formula & space group & case & theory & remark & result \\
\hline
AgCuAl₂ & Imm2 & - & DFT (r2SCAN) & - & density of states within about 0.2 eV of the Fermi energy 0.231 states/eV per atom; Fermi velocity averaged over the Fermi surface 9.337 10⁵ m/s \\
Pb₃SiSe & P3m1 & - & DFT-PBE & - & density of states within about 0.2 eV of the Fermi energy 0.355 states/eV per atom; Voigt–Reuss–Hill shear modulus 5.94 GPa; Young's modulus (Voigt–Reuss–Hill average) 16.19 GPa; c11 37.75 GPa; c12 17.73 GPa; c13 11.90 GPa \\
Mn₈CN & Fm3̄m & - & DFT (r2SCAN) & doubtful: the result may owe much to the strain of another method's geometry & density of states within about 0.2 eV of the Fermi energy 0.586 states/eV per atom; spin polarization near EF 10.32 %; max. atomic spin moment ms 3.678 μ_B \\
CoPt₃GeSi₃ & Pm & - & DFT (r2SCAN) & - & density of states within about 0.2 eV of the Fermi energy 0.262 states/eV per atom \\
ZrMoN₂ & P3̄m1 & - & DFT (r2SCAN) & - & density of states within about 0.2 eV of the Fermi energy 0.349 states/eV per atom \\
rock-salt LaS & Fm3̄m & - & WC & - & density of states within about 0.2 eV of the Fermi energy 0.562 states/eV per atom; Fermi velocity averaged over the Fermi surface 7.029 10⁵ m/s; Voigt–Reuss–Hill shear modulus 43.43 GPa; Young's modulus (Voigt–Reuss–Hill average) 112.2 GPa; c11 219.4 GPa; c12 25.29 GPa \\
Hf₂AuAl₃ & R3̄m & -1.2% biaxial strain parallel to (112̄0) & DFT-PBEsol & - & density of states within about 0.2 eV of the Fermi energy 0.674 states/eV per atom \\
NbP & Pnma & with the lattice vectors of WP & DFT (r2SCAN) & - & density of states within about 0.2 eV of the Fermi energy 0.295 states/eV per atom \\